{"formula": "monoclinic AuY6Te5", "sg": "C2/m", "xc": "r²SCAN+rVV10", "mean Bader charge on yttrium atoms [e]": 1.71, "mean Bader charge on gold atoms [e]": -2.78, "mean Bader charge on tellurium atoms [e]": -1.50}
{"formula": "rhombohedral InMg2BiO6", "sg": "R3", "xc": "r2SCAN meta-GGA", "mean Bader charge on bismuth atoms [e]": 2.56, "mean Bader charge on magnesium atoms [e]": 1.76, "mean Bader charge on indium atoms [e]": 1.97, "mean Bader charge on oxygen atoms [e]": -1.34}
{"formula": "rhombohedral Pa3LiNa4Se8", "sg": "R-3m", "xc": "r²SCAN+rVV10", "mean Bader charge on sodium atoms [e]": 0.86, "mean Bader charge on lithium atoms [e]": 0.91, "mean Bader charge on protactinium atoms [e]": 2.02, "mean Bader charge on selenium atoms [e]": -1.30}
{"formula": "hexagonal YbC6", "sg": "P63/mmc", "xc": "r2SCAN meta-GGA", "mean Bader charge on ytterbium atoms [e]": 1.38, "mean Bader charge on carbon atoms [e]": -0.23}
{"formula": "tetragonal Bi2Ti2ZrSc", "sg": "I4mm", "xc": "r2SCAN meta-GGA", "mean Bader charge on scandium atoms [e]": 1.40, "mean Bader charge on zirconium atoms [e]": 1.06, "mean Bader charge on titanium atoms [e]": 0.63, "mean Bader charge on bismuth atoms [e]": -1.86}
{"formula": "monoclinic Pd2Ni2ZrHf2As4", "sg": "Pm", "xc": "r2SCAN meta-GGA", "mean Bader charge on hafnium atoms [e]": 1.73, "mean Bader charge on zirconium atoms [e]": 1.63, "mean Bader charge on nickel atoms [e]": -0.21, "mean Bader charge on palladium atoms [e]": -0.49, "mean Bader charge on arsenic atoms [e]": -0.92}
{"formula": "monoclinic Pd4Fe3", "sg": "C2/m", "xc": "r2SCAN meta-GGA", "mean Bader charge on iron atoms [e]": 0.53, "mean Bader charge on palladium atoms [e]": -0.40}
{"formula": "orthorhombic Zn2Ag5Y", "sg": "Immm", "xc": "r2SCAN meta-GGA", "mean Bader charge on yttrium atoms [e]": 1.71, "mean Bader charge on silver atoms [e]": -0.31, "mean Bader charge on zinc atoms [e]": -0.09}
{"formula": "orthorhombic SnGa4O7", "sg": "Pmn21", "xc": "r2SCAN meta-GGA", "mean Bader charge on gallium atoms [e]": 1.94, "mean Bader charge on tin atoms [e]": 1.48, "mean Bader charge on oxygen atoms [e]": -1.32}
{"formula": "KPb2Cl6", "sg": "P42/mnm", "xc": "r²SCAN+rVV10", "mean Bader charge on potassium atoms [e]": 0.86, "mean Bader charge on lead atoms [e]": 1.43, "mean Bader charge on chlorine atoms [e]": -0.62}
{"formula": "monoclinic WSb2S", "sg": "C2/m", "xc": "r2SCAN meta-GGA", "mean Bader charge on tungsten atoms [e]": 0.94, "mean Bader charge on antimony atoms [e]": -0.06, "mean Bader charge on sulfur atoms [e]": -0.82}
{"formula": "rhombohedral SnGaIrSr", "sg": "R3m", "xc": "r2SCAN meta-GGA", "mean Bader charge on strontium atoms [e]": 1.39, "mean Bader charge on iridium atoms [e]": -1.53, "mean Bader charge on gallium atoms [e]": 0.13, "mean Bader charge on tin atoms [e]": 0.02}